Q: What does PBEsol on r2SCAN+rVV10 geometries give for a substrate-free ZrO2 film with a thickness of 4 cation layers, cut parallel to the (100) plane of the polar Pca21 crystal (c-axis polarization, 2 H2O added to each side of the slab, in-plane cell area 26 Å²) (remark: the same calculation in r2SCAN+rVV10 missed its lab check)?
A: The surface energy (mean of both faces, relative to the crystal and free H2O at 0 K) is -0.19 J/m2 and the energy change from the bare film (per H2O taken up, negative if favorable) is -1.581 eV.

Task: estimate the r2SCAN+rVV10 result for NH2 on the (100)-(2×1) face of diamond with one H per dimer atom (molecularly adsorbed at 0.99 per nm²).
Answer: deformation energy of the surface 0.00 eV, deformation energy of the adsorbate 0.00 eV, interaction energy of the deformed adsorbate and surface -0.16 eV, nonlocal dispersion term of the adsorption energy -0.09 eV, zero-point energy change on adsorption 0.05 eV and highest harmonic wavenumber of the adsorbate 3445 cm-1

Task: estimate the LAK on r2SCAN geometries result for an In atom (bonded to 6 O; 3.01 Å from the defect) at interstitial H (charge -1; as a hydroxyl; nearest metals Ga at 2.4 Å, Ga at 2.5 Å, In at 2.7 Å, Ga at 2.8 Å and In at 3.0 Å) in a-InGaO (In:Ga = 3:1) (remark: such values missed their lab check, which had only other elements; a learned potential made the glass; it may ionize in a larger cell; metals trap two of the electrons, and in HSE06 such forms are almost never as stable as charge +1; includes a lasting rearrangement of the glass).
Answer: quadrupole coupling C_Q of ¹¹⁵In 213 MHz

Q: What does PBEsol + Boltzmann transport with electron-phonon scattering give for B33 HfNi (a < c < b) (remark: the same calculation in r2SCAN missed its lab check; the phonons aren't converged)?
A: The phonon-limited resistivity at 295 K (along a) is 24.6 μΩ cm, the phonon-limited resistivity at 295 K (along b) is 27.5 μΩ cm, the phonon-limited resistivity at 295 K (along c) is 29.5 μΩ cm, the phonon-limited resistivity at 295 K (from the conductivity's mean over directions) is 27.0 μΩ cm and the electron mean free path at 295 K, as ρλ over the phonon-limited resistivity is 5.03 nm.

Q: What does harmonic transition-state theory on RPBE//rev-vdW-DF2 give for WF5* + AlH3F* → WHF5* + AlH2F* on W(110) (remark: only an estimate, as no saddle converged; further bonds break past the saddle)?
A: The log10 of the forward rate constant in s⁻¹ (200 °C, per site at unit coverages) is 1.1, the log10 of the forward rate constant in s⁻¹ (300 °C, per site at unit coverages) is 3.2, the log10 of the forward rate constant in s⁻¹ (400 °C, per site at unit coverages) is 4.6 and the log10 of the backward rate constant in s⁻¹ (300 °C, per site at unit coverages) is 12.4.

Task: estimate the ωB97M-V//r2SCAN+rVV10 with a CCSD(T) cluster correction result for the etch step (*N)Si(OH)3 + HF(g) → *NH + SiF(OH)3(g) (HF breaking the last Si-N back bond; once the site has reacted with 2 H2O) on β-Si3N4(0001) passivated by 6.0 NH2 and 6.0 NH per nm² (lateral cell area of 1.50 nm²) (remark: r2SCAN+rVV10 missed its lab check on barriers; a higher saddle may lie on the way; a lower path may exist).
Answer: activation barrier (from the adsorbed state) 1.27 eV, transition-state energy (relative to the separated reactants) 0.58 eV and reverse barrier (from the adsorbed products) 2.25 eV

Q: What does r2SCAN + defect scattering theory give for Ti_i in pentatitanium trisilicide in P63/mcm (with one Si atom displaced off-site) (remark: not checked against measurements; only the initial slope, as a whole at.% may add far less; less reliable, as a host atom has left its site)?
A: The residual resistivity in the dilute limit (averaged over directions) is 119 μΩ cm per at.%, the residual resistivity in the dilute limit (along a) is 151 μΩ cm per at.% and the residual resistivity in the dilute limit (along c) is 54.8 μΩ cm per at.%.

Q: What does r2SCAN meta-GGA give for an In atom (with a share of the trapped electrons; neighbours O at 2.08, 2.12 and 2.15 Å; nearest metal In at 2.77 Å; 4.23 Å from the defect) at interstitial H (charge -1; as a hydroxyl; nearest metals Ga at 2.5 Å, Zn at 2.7 Å, In at 2.8 Å, Ga at 3.4 Å and Zn at 3.6 Å) in amorphous In-Ga-Zn oxide (In:Ga:Zn = 1:1:4) (remark: not checked against measurements; a learned potential made the glass; metals trap two of the electrons, and in HSE06 such forms are almost never as stable as charge +1; includes a lasting rearrangement of the glass; without the cell's charged background, about 0.2 eV higher per unit of positive charge; with the core hole its sign may differ)?
A: The initial-state In 1s binding-energy shift (relative to its element's mean in the defect-free film) is -0.01 eV and the initial-state In 1s binding-energy shift (relative to the same atom without the defect) is 0.35 eV.

Task: estimate the scalar-relativistic PBE0 result for the Ne–Xe pair (neutral atoms, isolated) (lowest state found, referenced to the free atoms) (remark: the same calculation in r2SCAN missed its lab check on noble gases' repulsion below 80 eV).
Answer: interaction energy (1.1 Å apart) 62.26 eV, interaction energy (1.2 Å apart) 42.09 eV, interaction energy (1.3 Å apart) 29.50 eV, interaction energy (1.4 Å apart) 21.30 eV, interaction energy (1.5 Å apart) 15.67 eV and interaction energy (1.6 Å apart) 11.60 eV

Q: What does harmonic transition-state theory on r2SCAN+rVV10//rev-vdW-DF2 give for the reaction C2H4* → CH2CH* + H* on Ru(10-15) (remark: the same calculation in rev-vdW-DF2 missed its lab check on barriers)?
A: The log10 of the forward rate constant in s⁻¹ (200 °C) is 8.6, the log10 of the forward rate constant in s⁻¹ (300 °C) is 9.4, the log10 of the forward rate constant in s⁻¹ (400 °C) is 10.0, the log10 of the backward rate constant in s⁻¹ (300 °C, per site at unit coverages) is 6.4 and the log10 of the reaction probability per collision from the gas (300 °C) is 0.0.

Q: What does r2SCAN-D4//PBE0-D3(BJ) give for the gas-phase reaction BiMe3 + NH3 → BiMe2(NH2) + CH4 (remark: not checked against measurements; the barrier from the reactants' complex may be much higher)?
A: The activation enthalpy at 298 K (one step, from separated reactants) is 159.1 kJ/mol.

Q: What does PBEsol at r2SCAN's lattice give for N_Ga in wurtzite gallium(III) nitride in P63mc (q = +1, C3v)?
A: The mean distance from N to 3 N neighbours (for the defect's N) is 1.470 Å.